DFT results

Crystal  System  Theory  Remark  Result
hydroxyl-covered monoclinic HfO₂(-111) with OH densities of 2.3 nm⁻² (terminal) and 2.3 nm⁻² (bridging)  Br atom (in Br3Hf; bonded to Hf) of the adsorbed product of the step O-H* + HfBr4 → O-HfBr3* + HBr, θ = 0.76 nm⁻²  r²SCAN ΔSCF on r²SCAN+rVV10 geometries  its lab check passed, but had no case like this; the product may have lower forms  EB(Br 3d5/2) (adsorbate-free surface E_vac = 0, calibrated to one experimental line) 73.98 eV
uncovered (0001) face of ruthenium  Br atom (bonded to H, and to Ru of the surface) of intact adsorbed HBr, θ = 0.99 nm⁻²  r²SCAN ΔSCF on r²SCAN+rVV10 geometries  at best metastable, as a reacted form is lower  Br 3d5/2 BE (vs. EF, one-point calibration to experiment) 70.64 eV
Mo(110) slab with a p(2×1) array of O adatoms in threefold-coordinated hollows (½ monolayer)  Br atom (bonded to 3 Mo of the surface) of reacted HBr (split into Br (on Mo) and H (on Mo)), θ = 0.89 nm⁻²  PBEsol ΔSCF on r²SCAN+rVV10 geometries  other products may be lower  Br 3d5/2 BE (vs. EF, one-point calibration to experiment) 69.24 eV
Si(100)-2×1 surface saturated with H–Si–Si–NH₂ dimers, all oriented the same way within a row  Br atom (no bond to the surface; accepting 2 H bonds from N) of reacted HBr (split into Br (with no bond to the surface) and H (on N)), θ = 0.85 nm⁻²  HSE06 ΔSCF on r²SCAN+rVV10 geometries  its lab check passed, but had no case like this; other products may be lower  EB(Br 3d5/2) (adsorbate-free surface E_vac = 0, calibrated to one experimental line) 71.42 eV
gaseous dibromosilane (SiH2Br2)  Br atom (bonded to Si; one of 2 alike), molecule in isolation  RPBE ΔSCF on r²SCAN+rVV10 geometries  -  Br 3d5/2 core-electron binding energy (CEBE) relative to vacuum after calibration to a single measured line 76.41 eV; Br 3d5/2 core-level shift with respect to H-bound Br in gaseous HBr -0.95 eV
uncovered (111) face of rhodium  Br atom (bonded to 3 Rh of the surface; one of 2 alike) of reacted Br2 (split into 2 × Br (on Rh)), θ = 1.01 nm⁻²  r²SCAN ΔSCF on r²SCAN+rVV10 geometries  other products may be lower  Br 3d5/2 BE (vs. EF, one-point calibration to experiment) 69.04 eV
bare (110) face of RuAl  Br atom (bonded to 2 Ru of the surface) of adsorbed atomic Br, θ = 1.00 nm⁻²  RPBE ΔSCF on r²SCAN+rVV10 geometries  its lab check passed, but had no case like this  Br 3d5/2 BE (vs. EF, one-point calibration to experiment) 68.97 eV
uncovered (111) face of copper  Br atom (bonded to Ti, and to Cu of the surface; one of 2 alike) of intact adsorbed TiBr4, θ = 1.14 nm⁻²  PBEsol ΔSCF on r²SCAN+rVV10 geometries  its lab check passed, but had no case like this  Br 3d5/2 BE (vs. EF, one-point calibration to experiment) 68.90 eV